BeHg2ZnTe4 [R3m, No. 160]; PBEsol (remark: doubtful: the gap is so narrow that the bands may be crossed or inverted); theoretical minimum direct energy gap 0.038 eV
B2Al5As4Sb3 [R3m]; r2SCAN (remark: without LO-TO splitting); maximum zone-center phonon frequency (no LO-TO splitting) 576 cm-1
MgGeN2 [R-3m]; HSE06; volume 9.3 Å^3/atom
CuIn2AsSe2 [I-4m2, No. 119], +3% biaxial strain in the (001) plane, other dimensions held; HSE06; theoretical minimum direct energy gap 0.273 eV; elastic strain energy 17.52 meV per atom; average in-plane stress (tensile positive) 3.354 GPa
Ir4PdAuZn6 [I4/mmm, No. 139]; r2SCAN; softest optical mode frequency at q = 0 (negative if unstable) 70.14 cm-1
RbGaSbH [P3m1, No. 156]; SevenNet-0+D3(BJ) (machine-learned potential); K0 27 GPa
ordered Si1.5Ge0.5C [I-4m2, No. 119], +3% biaxial strain in the (100) plane; N12 (remark: doubtful); elastic strain energy 8.943 meV per atom
NbZrCN [R3m, No. 160]; r²SCAN+rVV10; DOS within ~0.2 eV of EF 0.329 states/eV per atom; average band velocity magnitude at EF 6.692 10⁵ m/s
Sc3Zn2Ge [P-3m1, No. 164]; r2SCAN; ρ 5.101 g/cc; mean nearest-neighbour distance 2.785 Å; a 4.685 Å; lattice parameter c 5.793 Å; average Ge-site bond length (8 nearest neighbors) 2.862 Å
ScBiSbInO6 [R3, No. 146]; MACE-MPA-0 (machine-learned potential); Hill-averaged shear modulus GH 33.70 GPa; VRH Young's modulus 84.17 GPa; elastic stiffness constant C11 144.5 GPa; elastic stiffness constant C12 61.49 GPa; elastic stiffness constant C13 13.57 GPa; elastic stiffness constant C33 78.26 GPa
Mg2Cd [C2/c]; r²SCAN+SOC; DOS within ~0.2 eV of EF 0.289 states/eV per atom
PdNiAuIn [Pmmm, No. 47], -1% biaxial strain in the (001) plane; PBEsol; volume 15.1 Å^3/atom